Computed values

## isolated slab with 6 metal-atom layers built from bulk ferroelectric Pca21 HfO2 in the (010) orientation, unpassivated surfaces, 2×1 lateral cell, c as the polar axis
r2SCAN+rVV10 results
remark: the same calculation in HSE06 missed its lab check; the k-mesh can miss a band edge
bulk-based ionization potential (IP) of the surface with higher E_vac: 8.59 eV
ionization energy from the bulk VBM at the surface with the lower vacuum level: 8.55 eV

## m-Hf0.5Zr0.5O2 (010) slab in vacuum (P21/c, 5 cation layers), Hf/Zr/Hf/Zr plane sequence, bare faces
one-shot HSE06 on r2SCAN+rVV10 orbitals and geometries results
remark: not checked against measurements; it may have no barrier to the lower form; only metastable; the k-mesh can miss a band edge
ionisation energy on the higher-vacuum-level side: 8.54 eV
ionization energy of the surface with the lower vacuum level: 8.36 eV
electron affinity χ on the side with the higher vacuum level: 3.59 eV
E_EA on the low-vacuum-level side of the slab: 3.41 eV
calculated E_gap (counting any surface states): 5.0 eV

## 4-cation-layer unsupported (101) slab of anatase TiO2 (space group I41/amd), 2×1 lateral supercell (A = 39 Å²), top and bottom surfaces each carrying 2 NH3
r2SCAN+rVV10 results
remark: the same calculation in HSE06 missed its lab check; sensitive to the arrangement of H; the k-mesh can miss a band edge
ionisation energy I from bulk E_v (mean of top and bottom faces): 4.73 eV

## isolated slab with 8 metal-atom layers built from bulk ferroelectric Pca21 ZrO2 in the (101) orientation, polar axis ∥ c, double-sided NH3 adsorption at 3 per 37 Å² per face
one-shot HSE06 on r2SCAN+rVV10 orbitals and geometries results
remark: not checked against measurements; it may have no barrier to the lower form; sensitive to the arrangement of H; only metastable; the k-mesh can miss a band edge
ionization energy (IE) of the surface toward which the polarization points: 4.06 eV
E_vac − E_VBM at the negative polar surface: 5.92 eV
electron affinity of the positive polar surface: 0.71 eV
electron affinity of the negative polar surface: 2.58 eV
calculated E_gap (counting any surface states): 3.4 eV

## free-standing (0001) film of 4 cation layers cut from hexagonal (P-3m1) La2O3, hkl for a 3.9 × 3.9 × 6.1 Å cell, 2×2 in-plane cell, +5 H2O per face per 53 Å²
r2SCAN+rVV10 results
remark: not checked against measurements; the film left that phase as it relaxed, and what it became depends on the search; the phase may yet survive in DFT; sensitive to the arrangement of H; the k-mesh can miss a band edge
VBM depth below the mean vacuum level of the two faces: 5.31 eV
E_vac − E_CBM averaged over both faces: 1.04 eV
calculated E_gap (counting any surface states): 4.3 eV